formula; space group; theory; bulk modulus B0 [GPa]
Sr3Zn4In2 intermetallic; C2/m, monoclinic; r2SCAN; 39
Sr2GeN2; Cmce; r2SCAN; 67
Ta6MnGa intermetallic; Pm-3, cubic; r2SCAN; 184
ScPtZn11; C2/m; r2SCAN; 107
Li7Cu2N3; R-3m; r2SCAN; 72
NaCdAlF6 (sodium cadmium aluminum fluoride); Pnma, orthorhombic; r2SCAN; 65
Hg3OCl4; P213; r2SCAN; 22
Ti2Fe2Pt2GaAl; P-4m2; r2SCAN; 176
Ba2InRuO6 (barium indium ruthenium oxide); Fm-3m, cubic; r2SCAN; 156
Fe3Rh4In intermetallic; P4/mmm, tetragonal; r2SCAN; 199
CaLaMgGa intermetallic; F-43m, cubic; r2SCAN; 40
InAl8; I4/mmm; r2SCAN; 83